Compound & Space group & Theory & Calculated bandgap energy [eV] \\
\hline
yttrium nitride (Y$_{3}$N$_{2}$) & P$\bar{3}$m1 & HSEsol+SOC & 0.00 \\